Simulation summary

Calculations on Ni at the La position (Ni_La) in A-type La2O3 (charge -1, spin 1, about C3v symmetry, nucleus: Ni with 4 O at 2.00 to 2.03 Å, part of the defect and with the most spin) with r²SCAN on HSE06 geometries (remark: not checked against measurements) yield a nuclear quadrupole coupling constant e²qQ/h of ⁶¹Ni of 16.1 MHz.